Task: estimate the B2GP-PLYP-D3(BJ)//ωB97X-D3(BJ) result for the gas-phase dissociative electron attachment e⁻ + ZrOBr → ZrBr⁻ + O (remark: not checked against measurements; spin-contaminated).
Answer: thermochemical threshold energy at 0 K 6.93 eV

Q: What does r²SCAN+rVV10 give for La-substituted m-phase Hf₀.₅Zr₀.₅O₂ (P21/c) with a La cation fraction of 12.5% and a compensating O-vacancy fraction of 3.12% (zero stress, one Hf₁₄Zr₁₄La₄O₆₂ special quasirandom structure (SQS)) (remark: not checked against measurements)?
A: The mean optical permittivity is 4.65.

Task: estimate the DFT (r2SCAN) result for Pt_In in bixbyite In₂O₃ [Ia-3] (most favourable atomic arrangement for each defect charge) (remark: not checked against measurements).
Answer: relaxation volume (charge +1, Fermi level at the valence band top) -5.0 Å³, relaxation volume (charge +1, Fermi level at the conduction band bottom) 0.4 Å³, slope of the formation energy with tensile biaxial strain in the (001) plane (charge +1, Fermi level at the valence band top) 53 meV/%, slope of the formation energy with tensile strain under uniaxial stress along [110] (charge +1, Fermi level at the valence band top, minimum over orientations) 17 meV/% and slope of the formation energy with tensile strain under uniaxial stress along [110] (charge +1, Fermi level at the valence band top, maximum over orientations) 18 meV/%

Q: What does DFT (r2SCAN) give for the Frank partial of vacancy type in GaSb [F-43m] (Burgers vector 1/3⟨111⟩, line along ⟨110⟩, fault plane (111), lowest core structure found, dipole array with cores 18 Å apart) (remark: not checked against measurements)?
A: The shortest Ga-Sb bond (at the Ga core) is 2.58 Å, the longest Ga-Sb bond (at the Ga core) is 2.80 Å, the shortest Ga-Ga bond (at the Ga core) is 2.47 Å and the longest Ga-Ga bond (at the Ga core) is 2.53 Å.

Q: What does optB88-vdW//rev-vdW-DF2 give for loss of one H atom from adsorbed HCN to the surface, forming CN* and H*, on Si-terminated MoSi₂(112) in the tetragonal phase (remark: the same calculation in rev-vdW-DF2 missed its lab check)?
A: The energy of the transition state relative to the gas-phase reactant is -0.25 eV.

Task: estimate the one-shot HSE06 on r²SCAN+rVV10 orbitals and geometries result for an isolated slab with 8 metal-atom layers built from bulk ferroelectric Pca21 HfO₂ in the (110) orientation (polar axis ∥ c, double-sided H₂O adsorption at 1 per 36 Å² per face) (remark: not checked against measurements).
Answer: energy relative to the bulk monoclinic (P21/c) phase and free H2O at 0 K 279.6 meV per cation and energy of the crystal that it was cut from relative to the bulk monoclinic (P21/c) phase 71.9 meV per cation

Task: estimate the DFT (r2SCAN) result for vacant O site in a stack of (010)-oriented monoclinic HfO₂ between TiN(001) contacts with 7.5×10¹⁴ more O atoms per cm² (interface #1, 4.1 Å from the electrode's outermost atomic layer, in the monoclinic phase of HfO₂, CN = 3 (Hf), 9.4×10¹³/cm²) (remark: one site in one model; the defect moves or rebonds away from this site; includes another atom's leaving its site; only metastable here).
Answer: number of Bader electrons that the electrode gains from the defect 1.00 and shortest distance across the vacancy, Hf-Hf 3.25 Å

Q: What does PBE0-D3(BJ)/SMD//B3LYP-D4 with 12 explicit outer waters give for the aqueous equilibrium [Ni(H2O)6]²⁺ + C6H8N3O2⁻ ⇌ [Ni(C6H8N3O2)(H2O)3]⁺ + 3 H2O (ligand, in any protonation state: L-histidinate) (remark: the same calculation in ωB97M-V/SMD missed its lab check; the method's mean absolute error on like measurements is 2.2 log units)?
A: The log10 of the binding constant at 25 °C is 15.1.

Task: estimate the a mean-field microkinetic model on r²SCAN+rVV10//rev-vdW-DF2 (worse than guessing on published processes) result for thermally activated ALD of Ir on the (211) face of iridium by dosing bis(ethene)(cyclopentadienyl)iridium and then NH₃ (doses: 10 Pa for 2 s then 100 Pa for 10 s, with 5 s purges) (remark: this model missed its lab check; every site acts as a step edge in the model; the precursor already loosens a ligand as it lands; the model has no sink for the precursor's carbon, so any that stays limits growth; self-limited growth).
Answer: net Ir growth per cycle (400 °C) 1.9 atoms/nm²

Q: What does r²SCAN+rVV10//rev-vdW-DF2 give for the splitting of surface-bound SiCl₂I₂ into surface-bound SiClI₂ and one chlorine adatom on the silicon/titanium-terminated (131) face of C54 TiSi₂ (a-axis shortest, c-axis longest) (remark: the same calculation in rev-vdW-DF2 missed its lab check; it probably has a faster way to split)?
A: The energy of the transition state relative to the gas-phase reactant is -2.50 eV.

Q: What does optB88-vdW//rev-vdW-DF2 give for further O atom added to Rh(111) with an existing O coverage of 5.1 atoms nm⁻² (cell cross-section 1.57 nm^2) (remark: the same calculation in rev-vdW-DF2 missed its lab check on clean surfaces)?
A: The formation energy (against H2O(g) and H2(g)) is 0.70 eV.

Task: estimate the HSE06 (relaxed in HSE06) result for an O vacancy in amorphous Ga-Zn oxide (Ga:Zn = 1:2) (156-atom sample no. 2, Fermi level at the conduction band minimum, against ½O2) (remark: a learned potential made the glass; not checked against measurements; corrected for the glass's own relaxation).
Answer: formation energy at the most stable site (charge 0) 2.98 eV

Q: What does ωB97M-V//ωB97X-D3(BJ) give for gaseous Bi(vinyl) (name: vinylbismuth) (remark: not checked against measurements)?
A: The vertical ionization energy is 7.45 eV, the adiabatic ionization energy is 7.43 eV, the vertical electron affinity is 1.12 eV, the adiabatic electron affinity is 1.19 eV and the anion vertical detachment energy is 1.18 eV.

Task: estimate the G₀W₀@r²SCAN + r²SCAN relaxation energies result for Ce_Zn in wurtzite ZnO [P6₃mc] (remark: less sure for a partly filled d or f shell; the host's gap may be too narrow; a doubtful quasiparticle; not converged with the cell's size; not checked against measurements).
Answer: transition level above valence band (+2/+1) 1.81 eV

Task: estimate the ωB97M-V//ωB97X-D3(BJ) result for gas-phase dissociative attachment (e + IrF₂(NH₂) → NH₂ + IrF₂⁻) (remark: not checked against measurements).
Answer: thermochemical threshold energy at 0 K -0.05 eV

Task: estimate the DFT (r2SCAN) result for the Hᵢ–C_O center in beta-Ga₂O₃ [C2/m] (charge state -1, at the O site coordinated by 3 Ga at 1.84–1.94 Å) (remark: such values missed their lab check).
Answer: initial-state O 1s binding-energy shift from the perfect crystal (mean over 2 atoms 3.5 Å from the defect's centre) -0.41 eV